First-principles data

| Crystal | System | Theory | Remark | Result |
|---|---|---|---|---|
| hydroxylated (0001) surface of α-Al2O3 with a bridging OH coverage of 15.3 per nm² | ordered monolayer of the aminosilane C10H17NSi (O-H* + R-SiMe2(NMe2) → O-SiMe2R* + HNMe2, R = phenyl), 2-molecule cell, 2.56 molecules/nm² | rev-vdW-DF2 | this kind of calculation missed its lab check; such changes were mostly too negative | coating-induced vacuum level shift without band bending 0.21 eV |
| unmodified Cu2O (111) surface | ordered monolayer of the sulfonic acid C6H6O3S (R-SO3H → RSO3* + H*, R = phenyl, H* on a surface anion), 3-molecule cell, 4.84 molecules/nm² | BEEF-vdW on rev-vdW-DF2 geometries | this kind of calculation missed its lab check; such changes were mostly too negative; a non-stoichiometric surface may be more stable; not every molecule is bonded to the surface; protons moved, so the layer isn't quite the equation's product; includes a rearrangement of the surface | coating-induced vacuum level shift without band bending -1.97 eV |
| bare monoclinic ZrO2(-111) | ordered monolayer of the thiol C11H24S (R-SH → RS* + H*, R = undecyl, H* on a surface anion), 2.25 molecules per nm², 1 per cell | r2SCAN+rVV10 on rev-vdW-DF2 geometries | this kind of calculation missed its lab check; such changes were mostly too negative | coating-induced vacuum level shift without band bending -0.67 eV |
| clean W(110) | ordered monolayer of the phosphonic acid C6H7O3P (R-PO(OH)2 → RPO3H* + ½ H2, R = phenyl), 2-molecule cell, 4.72 molecules/nm² | rev-vdW-DF2 | this kind of calculation missed its lab check; such changes were mostly too negative | Φ_coated − Φ_uncoated -3.10 eV |
| clean Cu(100) | ordered monolayer of the thiol C6H6S (R-SH → RS* + ½ H2, R = phenyl), 2-molecule cell, 5.26 molecules/nm² | r2SCAN+rVV10 on rev-vdW-DF2 geometries | this kind of calculation missed its lab check; without the metal adatoms that real thiolates bind; such changes were mostly too negative | Φ_coated − Φ_uncoated -1.66 eV |
| clean Pt(111) | ordered monolayer of the thiol C11H24S (R-SH → RS* + ½ H2, R = undecyl), 2-molecule cell, 4.28 molecules/nm² | optB88-vdW on rev-vdW-DF2 geometries | this kind of calculation missed its lab check; such changes were mostly too negative; noisy by about 0.05 eV | Φ_coated − Φ_uncoated -2.25 eV |
| bare Ru(0001) | ordered monolayer of the thiol C6H6S (R-SH → RS* + ½ H2, R = phenyl), 3.17 molecules per nm², 1 per cell | rev-vdW-DF2 | this kind of calculation missed its lab check; such changes were mostly too negative | Φ_coated − Φ_uncoated -1.72 eV |
| clean Ta(110) | ordered monolayer of the phosphonic acid C18H39O3P (R-PO(OH)2 → RPO3H* + ½ H2, R = octadecyl), 2-molecule cell, 5.21 molecules/nm² | rev-vdW-DF2 | this kind of calculation missed its lab check; such changes were mostly too negative | Φ_coated − Φ_uncoated -2.86 eV |